Calculated properties

* O vacancy with added NH near the interface of amorphous HfO₂ on amorphous In₂O₃, 0.0 Å into the amorphous HfO2 from interface 1: HSE06 (remark: one site in one model; a metastable level; the glass itself may hold the carrier; the passivant doesn't stay bonded at the defect; the defect moves or rebonds away from this site; a nearby site is lower; a lower state of another sort isn't counted; includes a wider rearrangement of the stack; its depth differs with its charge; this method missed its lab check) +4/+3 CTL referenced to the VBM of amorphous In₂O₃ 1.17 eV